Task: estimate the r2SCAN + transition-state theory with a kT/h prefactor result for an O3≡Si• dangling bond near the SiO₂/Si₀.₅Ge₀.₅(001) interface, with the Si₀.₅Ge₀.₅ pseudomorphically strained to Si (3.6 Å into the amorphous SiO2 from interface 2, total charge 0, reaction: Si-H + NH3 → Si-NH2 + H2) (remark: one path at one site in one model; the reactants have a lower arrangement; not checked against measurements).
Answer: log10 of the ZPE-corrected forward rate constant in s⁻¹ at 125 °C -2.4 and log10 of the ZPE-corrected forward rate constant in s⁻¹ at 400 °C 4.1

Task: estimate the PBEsol on r2SCAN geometries result for vacancy-assisted Y migration in titanium aluminum carbide Ti₂AlC (space group P6₃/mmc) (Al-site substitutional–vacancy pair, vacancy also on the Al site) (remark: the same calculation in r2SCAN missed its lab check; diffusion in real samples may be far faster).
Answer: Q with thermal equilibrium vacancies (relative to bulk Al) 3.87 eV

Q: What does RPBE + transition-state theory with a kT/h prefactor give for an intact Si-O bond near the interface of nitrided SiO₂ on Si(001) (0.9 Å into the amorphous SiO2 from interface 1, total charge 0, reaction: among the atoms of Si-O + H2O, a step that breaks O-H and forms Si-O and O-H) (remark: one path at one site in one model; a more direct path may be much lower; a higher saddle may be missing; the reactants have a lower arrangement; not checked against measurements)?
A: The log10 of the ZPE-corrected forward rate constant in s⁻¹ at 125 °C is -13.2 and the log10 of the ZPE-corrected forward rate constant in s⁻¹ at 400 °C is -2.3.

Q: What does PBEsol on HSE06 geometries give for the complex formed by Au on a lattice site and Ge on a lattice site in diamond cubic elemental silicon (charge 0, spin 3/2, about C3v symmetry, nucleus: Au with 3 Si at 2.42 Å and 1 Ge at 2.52 Å, part of the defect and with the most spin) (remark: the ground state is unsure)?
A: The N↑ − N↓ in the atom's Voronoi cell is 0.454 electrons.

Task: estimate the ωB97X-D3(BJ) result for gaseous Zn(dmp)2⁺ (doublet, cation of: bis(3-dimethylaminopropyl)zinc).
Answer: Hirshfeld charge on Zn 0.45 e, least positive Hirshfeld charge on one 3-dimethylaminopropyl ligand 0.08 e, most positive Hirshfeld charge on one 3-dimethylaminopropyl ligand 0.47 e, Hirshfeld spin on Zn 0.10, lowest Hirshfeld spin population on one 3-dimethylaminopropyl ligand 0.08 and highest Hirshfeld spin population on one 3-dimethylaminopropyl ligand 0.82

Q: What does HSE06 on r2SCAN geometries give for an O atom (bonded to 1 Ga and 2 Zn; 2.45 Å from the defect) at interstitial H (charge -1; as a hydroxyl; nearest metals Zn at 2.2 Å, Zn at 2.4 Å, Zn at 2.4 Å, Zn at 2.4 Å and Zn at 2.7 Å) in amorphous gallium-zinc oxide (1:2 Ga:Zn) (remark: such values missed their lab check; a learned potential made the glass; metals trap two of the electrons, and in HSE06 such forms are almost never as stable as charge +1; includes a lasting rearrangement of the glass)?
A: The ¹⁷O NMR quadrupolar coupling parameter C_Q is 4.38 MHz.

Task: estimate the r2SCAN+rVV10 result for a surface Pt atom (bonded to 9 Pt, and to F of the adsorbate; 0.1 Å above the adsorbate-free surface's top heavy atom; one of 2 alike) beside reacted F2 (split into 2 × F (on Pt)) on bare Pt(111) surface (surface coverage 0.94 nm⁻²) (remark: other products may be lower).
Answer: shortest Pt-Pt bond distance 2.78 Å, longest Pt-Pt bond distance 2.83 Å and Pt(surface)-F(adsorbate) bond distance 1.94 Å

Q: What does harmonic transition-state theory on rev-vdW-DF2 give for H transfer to the surface, BH₂OC(CH₃)(CHC(CH₃)(O))* → BHOC(CH₃)(CHC(CH₃)(O))* + H*, on Rh(100) (remark: this method missed its lab check on barriers)?
A: The log10 of the probability of reaction per surface impingement from the gas at 300 °C is 0.0.

Task: estimate the r2SCAN on r2SCAN+rVV10 geometries result for an F atom (bonded to B, and to Hf of the surface) of intact adsorbed BF3 on fluorinated monoclinic HfO2(-111), with 18.3 F per nm² (coverage 0.76 per nm²) (remark: the surface is metastable, as it has a lower form; a bond of the surface opens).
Answer: ground-state partial charge on F from Bader analysis -0.81 e, final-state Bader charge of F, including the core-hole charge -0.03 e and screening electrons gained by the adsorbate with the core hole (Bader count, which overstates charge transfer) 0.15

Q: What does r2SCAN give for the O-site N dopant in low-density a-InGaZnO₄ (4.75 g/cc) (first shell of the O site before the defect is introduced: Ga at 1.84 Å, In at 2.04 and 2.11 Å) (remark: a learned potential made the glass; not checked against measurements, and a related check on crystals missed; a single hole may be bound too weakly; one site in one model)?
A: The effective correlation energy U is 0.21 eV.

Q: What does harmonic transition-state theory on r2SCAN+rVV10//rev-vdW-DF2 give for the reaction Co(cyclo[CCHCHCHCH])(CO)2* → Co(CO)2* + cyclo[CCHCHCHCH]* on Co/Si-terminated CoSi2(110) (remark: the same calculation in rev-vdW-DF2 missed its lab check on barriers)?
A: The log₁₀ of the forward rate constant k_f (s⁻¹) at 200 °C is 4.9, the log₁₀ of the forward rate constant k_f (s⁻¹) at 300 °C is 6.6, the log₁₀ of the forward rate constant k_f (s⁻¹) at 400 °C is 7.7 and the 300 °C reverse rate constant per site at unit coverages, log10(k/s⁻¹) is 7.0.

Task: estimate the HSE06 ΔSCF on r2SCAN geometries result for an O atom (of a hydroxyl; neighbours Ga at 1.85 Å (which has 4 O), Ga at 1.87 Å (5 O); H at 1.062 Å; 1.06 Å from the defect) at interstitial H (charge -1; as a hydroxyl; nearest metals Ga at 2.3 Å, Ga at 2.5 Å, Ga at 2.5 Å, Ga at 2.9 Å and In at 3.3 Å) in amorphous indium gallium zinc oxide with an atomic ratio of In:Ga:Zn = 1:4:1 (remark: a learned potential made the glass; metals trap two of the electrons, and in HSE06 such forms are almost never as stable as charge +1; includes a lasting rearrangement of the glass; without the cell's charged background, about 0.2 eV higher per unit of positive charge).
Answer: E_B(O 1s) − ⟨E_B(O 1s, defect-free film)⟩ 1.08 eV

Task: estimate the PBEsol result for the band of the rock of CH3 bonded to N (mixed with the antisymmetric N-C stretch of CH3 bonded to N; the 4th highest in wavenumber of 4 such; one mode per cell) at the reacting site after the step O-SiMe3* + SiH(NMe2)3 → O-SiH(NMe2)2* + SiMe3(NMe2) (earlier: SiMe3(NMe2) binds at O-H and loses NMe2 as HNMe2) on α-cristobalite SiO2(101) with 4.9 single silanols per nm² (1.6 nm² cell) (remark: not checked against measurements; the product may have lower forms).
Answer: surface-normal component of the infrared intensity per cell 0.4 km/mol

Q: What does binary-encounter-Bethe (BEB) theory on G0W0 levels//ωB97X-D3(BJ) give for gaseous VO(NH2)2 (name: diamidooxovanadium) (remark: not checked against measurements)?
A: The total electron impact ionisation cross-section at 70 eV is 11.0 Å², the total electron impact ionisation cross-section at 100 eV is 11.0 Å², the total electron impact ionisation cross-section at 200 eV is 9.21 Å², the total electron impact ionisation cross-section at 500 eV is 5.66 Å² and the total electron impact ionisation cross-section at 1000 eV is 3.49 Å².

Task: estimate the ωB97M-V with measured sublimation enthalpies result for the reaction Cu(hfac)2(g) + 2 AlH3(N(CH3)3)(g) → Cu(s) + 2 AlH2(hfac)(g) + 2 N(CH3)3(g) + H2(g) (hfac: hexafluoroacetylacetonate) (remark: this method missed its lab check).
Answer: 298 K reaction enthalpy -2.73 eV

Task: estimate the result of a mean-field microkinetic model on r2SCAN+rVV10//rev-vdW-DF2 (worse than guessing on published processes) for thermal TiAl ALD with the precursor Ti(CH₃)Cl₃ followed by the co-reactant Al(C₂H₅)₃ on aluminum-terminated γ-phase TiAl(110) (doses: 10 Pa for 2 s then 100 Pa for 10 s, with 5 s purges) (remark: this model missed its lab check; growth from the precursor alone may be false; the model has no sink for the precursor's carbon, so any that stays limits growth; saturation is unsure, as dense layers rebuild the surface; the slab's lower magnetic state isn't used; no growth of TiAl, with solid TiC favoured; that may be false, as this functional puts deposition too far uphill).
Answer: net Ti GPC at 100 °C 0.0058 atoms/nm²

Q: What does TASK on r2SCAN geometries give for MgZnO₂ in space group Pmc2₁ doped to 1.3×10²¹ cm⁻³ with Ga on the Zn sublattice (6.25% of sites) (ordered alloy, periodically repeated neutral dopants, lattice constants fixed at the undoped r2SCAN values, no SOC) (remark: not checked against measurements)?
A: The free-electron-to-donor ratio n/N_D is 1.

Q: What does HSE06 ΔSCF give for an added O atom (bonded to 3 In at 2.06 to 2.13 Å; 2.2 Å into the amorphous InGaZn4O7 from the interface) at interstitial O (charge -2; 2.2 Å into the amorphous InGaZn4O7 from the interface) in a stack of amorphous Al2O3 on amorphous InGaZn4O7 (remark: atoms' shifts narrowly missed their lab check; one small model of the interface; includes a wider rearrangement of the stack)?
A: The O 1s XPS peak shift toward higher binding energy from the average position inside the amorphous InGaZn₄O₇ before the defect is introduced is -1.12 eV.

Q: What does harmonic transition-state theory on optB88-vdW//rev-vdW-DF2 give for the elementary step Ir(acac)3* → Ir(acac)2* + acac* on Ir(111) with 3.1 C₂H₅ nm⁻² preadsorbed (1.61 nm² cell, acac: acetylacetonate) (remark: the same calculation in rev-vdW-DF2 missed its lab check on clean surfaces' barriers; DFT didn't follow the whole path; may be too fast, as any rise to the separated fragments isn't counted)?
A: The log₁₀ of the forward rate constant k_f (s⁻¹) at 200 °C is -4.2, the log₁₀ of the forward rate constant k_f (s⁻¹) at 300 °C is -1.3 and the log₁₀ of the forward rate constant k_f (s⁻¹) at 400 °C is 0.8.

Q: What does PBEsol on HSE06 geometries give for W on Ga's site with added F (charge +2; at the interface; nearest its centre are O at 1.7 Å, F at 1.7 Å and W at 1.7 Å) in a stack of Al₂O₃ on InGaZnO₄ (both amorphous) (remark: atoms' shifts narrowly missed their lab check; one small model of the interface; includes a wider rearrangement of the stack; atoms move off their sites)?
A: The defect-induced O 1s core-level binding-energy shift without final-state effects, for an individual atom 1.7 Å from the defect centre is 1.25 eV, the defect-induced O 1s core-level binding-energy shift without final-state effects, for an individual atom 2.0 Å from the defect centre is 0.79 eV, the defect-induced O 1s core-level binding-energy shift without final-state effects, for an individual atom 2.5 Å from the defect centre is 1.27 eV, the defect-induced O 1s core-level binding-energy shift without final-state effects, for an individual atom 2.8 Å from the defect centre is 0.45 eV, the defect-induced Al 2p core-level binding-energy shift without final-state effects, for an individual atom 2.9 Å from the defect centre is 0.52 eV and the defect-induced O 1s core-level binding-energy shift without final-state effects, for an individual atom 3.1 Å from the defect centre is 0.61 eV.

Q: What does rev-vdW-DF2 give for Al(CH3)3 adsorbed on Al-terminated θ-CuAl2(001) precovered with 2.2 Me-amd per nm² (1.83 nm² cell, Me-amd: N,N'-dimethylacetamidinate) (remark: the layer has a lower arrangement that the search missed)?
A: The shortest bond from adsorbate Al to surface Al is 2.90 Å and the d_max(Al-C) within the adsorbate is 2.02 Å.

Q: What does ωB97M-V//ωB97X-D3(BJ) give for the gas-phase abstraction Al(CH3CH(CH3)O)(CH3)2 + H → Al(CH3CH(CH3)O)(CH2)(CH3) + H2?
A: The quantum tunnelling correction factor at 100 °C from the Eckart model for the highest transition state is 4.3, the quantum tunnelling correction factor at 200 °C from the Eckart model for the highest transition state is 2.4, the quantum tunnelling correction factor at 300 °C from the Eckart model for the highest transition state is 1.8 and the quantum tunnelling correction factor at 400 °C from the Eckart model for the highest transition state is 1.5.

Task: estimate the r2SCAN result for an O atom (bonded to 2 In and 1 Zn; to 3 In without the defect; 2.48 Å from the defect) at an O vacancy (charge +2; the missing O was bonded to 2 In and 2 Zn; nearest metals Zn at 2.0 Å, In at 2.2 Å, Zn at 2.3 Å, In at 2.4 Å and In at 3.6 Å) in amorphous In-Zn oxide (In:Zn = 2:1) (remark: such values missed their lab check; a learned potential made the glass; includes a lasting rearrangement of the glass).
Answer: ¹⁷O NMR quadrupolar coupling parameter C_Q -4.02 MHz and electric-field-gradient (EFG) asymmetry η 0.72

Task: estimate the PBEsol on HSE06 geometries result for a Mo-for-Ga substitution in wurtzite gallium mononitride (charge +2, spin 1/2, about Cs symmetry, nucleus: Ga with 4 N at 1.92 to 2.01 Å, 3.26 Å from the atom with the most spin, mean of 2 alike) (remark: the isotropic part lacks core polarization).
Answer: ⁶⁹Ga isotropic hyperfine coupling 89.8 MHz and axial hyperfine coupling constant b of ⁶⁹Ga (with A∥ = a + 2b) 5.60 MHz

Task: estimate the r2SCAN result for an O atom (bonded to 3 In and 1 Zn; 3.71 Å from the defect) at an O vacancy (charge +2; the missing O was bonded to 4 In; nearest metals In at 2.2 Å, In at 2.5 Å, In at 2.6 Å, In at 2.7 Å and In at 3.1 Å) in amorphous indium gallium zinc oxide with an atomic ratio of In:Ga:Zn = 3:1:1 (remark: such values missed their lab check; a learned potential made the glass).
Answer: ¹⁷O NMR quadrupolar coupling parameter C_Q -2.23 MHz and electric-field-gradient (EFG) asymmetry η 0.23

Q: What does r2SCAN+rVV10 give for an antipolar Pbca Hf₀.₅Zr₀.₅O₂ (001) slab in vacuum (6 cation layers) (+3% equibiaxial strain, adsorbate-free, plane-by-plane Hf/Zr alternation, hkl relative to a 10.0 × 5.2 × 5.1 Å cell) (remark: not checked against measurements; it may have no barrier to the lower form; only metastable)?
A: The longitudinal surface stress along the 5.39 Å edge of the surface cell (negative if compressive) is -3.86 N/m, the surface stress component perpendicular to the 5.39 Å axis (positive in tension) is -5.40 N/m and the absolute shear surface stress along the 5.39 Å lattice vector is 0.51 N/m.

Q: What does HSE06 give for the complex formed by a N-for-O substitution and a Ti-for-Hf substitution in hafnon (hafnium(IV) silicate) (minimum-energy configuration at every charge state) (remark: the supercell may bias an open shell's anisotropy; not checked against measurements)?
A: The CTL (0/-1) referenced to the valence band edge, cell volume changed hydrostatically by -1.5% is 2.268 eV, the CTL (0/-1) referenced to the valence band edge, cell volume changed hydrostatically by +1.5% is 2.172 eV, the ε(0/-1) − E_VBM at -2% biaxial (001) strain is 2.270 eV, the ε(0/-1) − E_VBM at +2% biaxial (001) strain is 2.124 eV, the CTL (0/-1) from the valence band edge at -1% strain, [100] uniaxial loading, most favourable orientation is 2.248 eV and the CTL (0/-1) from the valence band edge at +1% strain, [100] uniaxial loading, most favourable orientation is 2.210 eV.

Task: estimate the r2SCAN result for an O atom (bonded to 1 In and 2 Ga; 2.67 Å from the defect) at an O vacancy holding two H (charge +2; as one H on metal and a hydroxyl; the missing O was bonded to 3 Ga; nearest metals Ga at 1.8 Å, Ga at 2.3 Å, Ga at 2.7 Å, Ga at 3.0 Å and Ga at 3.0 Å) in amorphous indium-gallium oxide (1:2 In:Ga) (remark: such values missed their lab check; a learned potential made the glass).
Answer: ¹⁷O NMR quadrupolar coupling parameter C_Q 4.14 MHz and electric-field-gradient (EFG) asymmetry η 0.40

Task: estimate the r2SCAN result for the complex formed by antisite C on the Si sublattice and the Si vacancy in 4H-carborundum (hexagonal–hexagonal Si site pair, spin magnetic moment per defect of 1 μB at charge +1 and 0 μB at charge 0) (remark: the same atoms are lower as another defect; may be a broken-symmetry spin state; the spin is unsure; such values missed their lab check).
Answer: effective phonon frequency ħΩ for charge state +1 in the +1/0 configuration coordinate diagram 37 meV, ΔE_rel at q = 0, initial geometry q = +1 0.48 eV, Huang-Rhys parameter for charge state 0, from the relaxed geometry of charge state +1 6.6, effective phonon frequency ħΩ for charge state 0 in the +1/0 configuration coordinate diagram 66 meV and FWHM at 0 K of the luminescence from electron capture by a centre of charge +1 0.46 eV

Task: estimate the HSE06 result for the complex formed by an Al-for-Sn substitution and an In-for-Sn substitution in rutile tin(IV) oxide (space group P4₂/mnm) (charge -1, spin 1/2, about Cs symmetry, nucleus: Sn with 6 O at 2.06 to 2.10 Å, 3.56 Å from the atom with the most spin) (remark: the isotropic part lacks core polarization).
Answer: a_iso(¹¹⁹Sn) 22.2 MHz and anisotropic part (A∥ − a)/2 of the ¹¹⁹Sn hyperfine interaction -0.45 MHz

Task: estimate the rev-vdW-DF2 result for solid Au(C12H27P)(C6H9) (C12H27P has SMILES CC(C)(C)P(C(C)(C)C)C(C)(C)C, C6H9 has SMILES [C-]#CC(C)(C)C) (molecular crystal, orthorhombic Pna2_1, primitive cell with 4 formula units) (remark: this method missed its lab check on differences between like compounds; melting and decomposition are ignored; this method overstates metal-organics' vapor pressures, on average over tenfold; a very soft mode may overstate the entropy and pressure; this functional's sublimation energies depend on the pseudopotentials).
Answer: log₁₀(P_sat/Pa) at 25 °C -7.0, log₁₀(P_sat/Pa) at 150 °C 0.2, log₁₀(P_sat/Pa) at 200 °C 2.0, log₁₀(P_sat/Pa) at 250 °C 3.5 and T_sub(P_vap = 1 Torr) 476 K

Q: What does G0W0@ωB97X-D3(BJ)//ωB97X-D3(BJ) give for gaseous SnF4(NMe3) (name: tetrafluoro(trimethylamine)tin)?
A: The binding energy of occupied level 1 counted down from the HOMO, degenerate levels counted once is 12.0 eV.